First-principles data

At the r2SCAN+rVV10 level, the reaction MoCl5 → MoCl4* + Cl* on bare amorphous Al2O3 (1.11 nm² cell) (remark: one patch of a glass that a learned potential made) shows an interatomic distance across the newly formed Mo–O bond in the relaxed product of 2.04 Å and an interatomic distance across the newly formed Cl–Al bond in the relaxed product of 2.22 Å.
According to rev-vdW-DF2, NH<sub>2</sub> on NH-precovered Mo(110) (12.5 NH/nm²) (A = 1.12 nm²) (remark: this method missed its lab check on clean surfaces) has a formation energy with NH<sub>3</sub>(g) and H<sub>2</sub>(g) as reference states of -0.62 eV and an E<sub>ads</sub> − E<sub>ads</sub>(clean surface), positive if weaker of 0.62 eV.
According to LAK + Boltzmann transport with a constant mean free path, LuNiP in P63/mmc (r2SCAN structure) (remark: the same calculation in r2SCAN missed its lab check) has an apparent carrier density 1/(e·abs(⟨R<sub>H</sub>⟩)) at 295 K of 4.61 ×10²² cm⁻³ and a Hall mobility per nm of mean free path at 295 K of 0.836 cm2/V·s.
According to scalar-relativistic r2SCAN, the Sb–Tl pair (neutral atoms, isolated) (lowest-energy state found, with respect to the isolated atoms) (remark: not checked against measurements; lacks spin-orbit coupling, which matters here) has an interaction energy at a separation of 1.2 Å of 145.6 eV, an interaction energy at a separation of 1.3 Å of 93.95 eV, an interaction energy at a separation of 1.4 Å of 60.95 eV, an interaction energy at a separation of 1.5 Å of 39.64 eV, an interaction energy at a separation of 1.6 Å of 25.70 eV and an interaction energy at a separation of 1.8 Å of 10.41 eV.